DFT results

The reaction SbH3(g) → SbH2* + H* (dissociative adsorption) at the two atoms of one dimer (bare Si and bare Si) on otherwise H-covered Si(001)-2×1 (2.36 nm² cell) was studied in transition-state theory on r²SCAN+rVV10 (remark: this method missed its lab check on barriers), where its base-10 logarithm of the per-site rate (s⁻¹, per free site) of barrier crossing from the gas at 1 Torr and 600 °C equals 4.4, its base-10 logarithm of the per-site rate (s⁻¹, per free site) of barrier crossing from the gas at 1 Torr and 800 °C equals 4.2, its base-10 logarithm of the per-site rate (s⁻¹, per free site) of barrier crossing from the gas at 1 Torr and 1000 °C equals 4.0, its log10 of the rate constant in s⁻¹ from the adsorbed state at 400 °C equals 10.2, its log10 of the rate constant in s⁻¹ from the adsorbed state at 600 °C equals 10.8 and its log10 of the rate constant in s⁻¹ from the adsorbed state at 800 °C equals 11.2.

Within transition-state theory on HSE06-D3(BJ)//r²SCAN+rVV10 with a ωB97M-V cluster correction, the etch step (*O)Si(OH)3 + H2O(g) → *OH + Si(OH)4(g) (H2O breaking the last Si-O back bond, with a neighbouring group of the surface as the proton's relay; once the site has reacted with 2 H2O) on OH-terminated SiO2(101) (α-cristobalite, single silanols, 4.9 OH nm⁻²) (1.63 nm² cell) (remark: r2SCAN+rVV10 missed its lab check on barriers) is found to have a log10 reaction rate (s⁻¹ per free site, from gas, 1 Torr, 25 °C) of -16.7, a log10 reaction rate (s⁻¹ per free site, from gas, 1 Torr, 250 °C) of -9.3, a log10 reaction rate (s⁻¹ per free site, from gas, 1 Torr, 600 °C) of -5.2, a log10 of the rate constant in s⁻¹ for reaction from the adsorbed state at 25 °C of -15.8, a log10 of the rate constant in s⁻¹ for reaction from the adsorbed state at 250 °C of -4.0 and a log10 of the rate constant in s⁻¹ for reaction from the adsorbed state at 600 °C of 2.3.

Within transition-state theory on rev-vdW-DF2//r²SCAN+rVV10, the etch step (*Ge)(*GeH)(*Si)SiH + HF(g) → (*Ge)(*Si)SiHF + *GeH2 (HF breaking the Si-Ge dimer bond) on Si0.5Ge0.5(100)-(2×1), with one H on each dimer atom (at a site where one Si atom starts bonded to H at 1.49, Si at 2.36, Ge at 2.40, Ge at 2.45 Å, 1.22 nm² cell) (remark: r2SCAN+rVV10 missed its lab check on barriers; one random arrangement of the alloy) is found to have a log10 of the rate per empty site in s⁻¹ for gas-phase reactant at 1 Torr crossing the barrier at 25 °C of -15.3, a log10 of the rate per empty site in s⁻¹ for gas-phase reactant at 1 Torr crossing the barrier at 250 °C of -7.3, a log10 of the rate per empty site in s⁻¹ for gas-phase reactant at 1 Torr crossing the barrier at 600 °C of -2.9, a log10 of the rate constant (s⁻¹) from the adsorbed state at 25 °C of -9.0 and a log10 of the rate constant (s⁻¹) from the adsorbed state at 250 °C of 0.1.